First-principles data

We ran HSE06 hybrid DFT on Cd5Sn3Se8 (R-3m, No. 166) (+3% equibiaxial strain in (0001)) and found that its DOS near EF (about ±0.4 eV) is 0.122 states/eV per atom, its E(ε) − E(0) is 12.51 meV atom⁻¹ and its average in-plane stress (tensile positive) is 2.643 GPa. We ran HSE06 hybrid DFT on KHBr2 (C2/c, No. 15) (keeping the KHI2 lattice) and found that its calculated lowest direct bandgap is 5.508 eV. We ran r²SCAN+SOC on Nb2NiAl8 (P4/mmm, No. 123) and found that its atomic volume is 15.5 A^3/atom. When KNaCdTe2 (I-4m2, No. 119) is calculated with evGW0@r²SCAN, the calculated lowest direct bandgap is 2.090 eV. We ran G0W0+BSE on Mg3ZnO4 (Cmmm, No. 65) (+1% equibiaxial strain in (001)) and found that its n at 589 nm including e–h interaction is 1.852. When C15 MgZn2 (Fd-3m, No. 227) is calculated with DFT (PBEsol), the electron-phonon coupling strength λ is 0.229 and the electronic mean free path ℓ at 300 K is 24.05 nm. When BaSrO8 (C2, No. 5) is calculated with MACE-MPA-0 (machine-learned potential), the highest zone-center phonon frequency of the computed cell is 1139 1/cm and the mixing energy relative to BaO4 and SrO4 in the C2/c structure is 11.83 meV atom⁻¹. We ran DFT (PBEsol) on NiPt (Pm-3m, No. 221) and found that its DOS near EF (about ±0.2 eV) is 1.700 states/eV per atom. When Be2AuGaSe4 (I-42m, No. 121) is calculated with v2-sregTM, the effective mass of electrons is 0.16 m₀. When CaMnC2O6 (R-3, No. 148) is calculated with HSE06 hybrid DFT, the atomic volume is 11.3 A^3/atom. We ran MACE-MPA-0 (machine-learned potential) on GdGaO3 (R-3c, No. 167) and found that its atomic volume is 11.5 A^3/atom. When beta-NaFeO2-type MgSiN2 (-1.2% uniaxial strain parallel to [100]) is calculated with MACE-MPA-0 (machine-learned potential), the atomic volume is 10.8 A^3/atom.